According to harmonic transition-state theory on RPBE//rev-vdW-DF2, the step in which adsorbed CH3C(O)CHC(CH2)O and adsorbed O react to give adsorbed CH2C(O)CHC(CH2)O and adsorbed OH on Ru(10-11) has a log10 k_fwd (s⁻¹ per site, unit coverages) at 200 °C of 0.7, a log10 k_fwd (s⁻¹ per site, unit coverages) at 300 °C of 2.8, a log10 k_fwd (s⁻¹ per site, unit coverages) at 400 °C of 4.3 and a log10 of the backward rate constant in site⁻¹ s⁻¹ at 300 °C and unit coverages of 5.6.
According to ωB97M-V//ωB97X-D3(BJ), the gas-phase ion-pair formation e⁻ + SiMeF3 → SiF3⁻ + CH3⁺ + e⁻ (remark: not checked against measurements) has an E_th (thermochemical, 0 K) of 11.63 eV.
According to r2SCAN-D4//ωB97X-D3(BJ), the gas-phase ligand exchange Ru(C2H5)Cp(CO)2 + AlH(CH3)2 → RuHCp(CO)2 + Al(C2H5)(CH3)2 (remark: not checked against measurements) has an enthalpy of activation at 298 K (singlet pathway, from separated reactants) of 98.7 kJ/mol.
According to PBEsol, rutile TiO2 with 1 Zr for Ti in 8 formula units ((101) film clamped to the lattice of MoO2, space group P1, the ideal rutile cell's axes, single domain at 0 K and fixed strain) (remark: the same calculation in r2SCAN+rVV10 missed its lab check; for one orientation of the dopants; the cell is polar, so this may be a frozen ferroelectric's response; undoped rutile TiO2 comes out much too soft) has a mean static relative permittivity of 158, an out-of-plane static dielectric constant of 157, an ε_s along a of 121, a static permittivity in the b direction of 156 and a static k value in the c direction of 196.
At the r2SCAN ΔSCF on r2SCAN+rVV10 geometries level, an S atom (in O2S; bonded to 2 O, and to Si of the surface) of reacted SO2 (inserted into a surface Si-Si bond) on Si(100)-(2×1) with two H atoms per dimer, one at each end (coverage 0.85 per nm²) (remark: not checked against measurements; other products may be lower) shows a ΔBE_initial(S 2p3/2) vs. S bonded to 2 O in SO2(g) of -1.39 eV.
At the LAK on r2SCAN geometries level, an O atom (bonded to 2 In and 1 Ga at 1.81 to 2.11 Å) (the lower in coupling of 2 such) in amorphous oxide with a metal composition of In:Ga:Zn = 1:2:1 (defect-free, quenched sample 2) (remark: such values missed their lab check; a learned potential made the glass) shows a ¹⁷O quadrupolar coupling constant C_Q of 4.59 MHz.
At the rev-vdW-DF2 level, the reaction Ti(CH3C(CH2)CH3)CpCl2* → TiCpCl2* + CH3C(CH2)CH3* on Al-terminated Al3Ti(110) (remark: the barrier may be far too high, as the path may not begin at the reactant's lowest pose) shows a transition-state Ti–C bond length for the bond being broken of 2.85 Å, a magnitude of the imaginary frequency at the transition state in the rigid-slab approximation of 51 cm-1, a net Bader charge of the adsorbate at the transition state of -0.64 e and a ZPE correction to the forward barrier of 0.08 eV.
According to r2SCAN+rVV10, wurtzite Al0.67Sc0.33N with Mg on 4.17% of the cation sites and Hf on 4.17% of the cation sites (stress-free, one quasi-random Al28Sc16Hf2Mg2N48 cell) has a mean Z*_⊥(Mg), perpendicular to c of 1.85 e, an average Born effective charge of Mg, ∥ c of 1.93 e, a mean Z*_⊥(N), perpendicular to c of -2.77 e and an average Born effective charge of N, ∥ c of -2.96 e.
According to HSE06-D3(BJ)//r2SCAN+rVV10, the reaction O-H* + SiH3(nBu) → O-SiH2(nBu)* + H2 (SiH3(nBu) = butylsilane) on amorphous Al2O3 with 7.2 OH per nm² (1.11 nm² cell) (remark: r2SCAN+rVV10 missed its lab check on barriers; a higher saddle may lie on the way; includes a surface proton's move; one patch of a glass that a learned potential made; the slab has a lower form) has an activation barrier relative to the adsorbed state of 0.89 eV.
At the optB88-vdW//r2SCAN+rVV10 level, the reaction Ru(acac)2(CO)2 → Ru(acac)(CO)2* + acac* (with further changes of bonds; Ru(acac)2(CO)2 = bis(acetylacetonato)dicarbonylruthenium) on bare TiSi2(001) in the C54 phase (1.57 nm² cell) (remark: r2SCAN+rVV10 missed its lab check on barriers; a higher saddle may lie on the way; crowded by its periodic images; its electronic state is in doubt; other bonds change too; the slab has a lower form) shows a saddle-point energy relative to the isolated reactants of -3.27 eV.
At the PBEsol level, Si-site B at the commensurate B20 CoSi(001)/TiN(111) heterointerface, Ti-terminated on the TiN side (one solute atom per 1.15 nm², matched at 6:15 surface cells, rotated by 0°, TiN strained by 1.5% and -2.4%) (remark: the same calculation in r2SCAN missed its lab check; an idealized interface, with no sites tried inside the TiN; the interface was relaxed in a higher electronic state; the conductor would break within itself first) shows a Rice-Wang ΔW_sep per solute, solute retained on the cleaved CoSi surface (< 0 embrittling) of 0.95 eV.
At the r2SCAN+rVV10 level, (3-dimethylaminopropyl)dimethylindium adsorbed on bare amorphous InGaZnO4 (coverage 0.86 per nm², intact) (remark: partly dissociated, with a bond stretched by over 18%; one small patch, and a learned potential made the glass; at best metastable, as a reacted form is lower in r2SCAN+rVV10) shows a substrate deformation energy E_def,sub of 1.39 eV, an energy cost of distorting the adsorbate from its free geometry to its adsorbed geometry of 3.46 eV, an E_int between the deformed adsorbate and surface of -6.98 eV and a ΔE_c,nl on adsorption (nonlocal dispersion term) of -0.58 eV.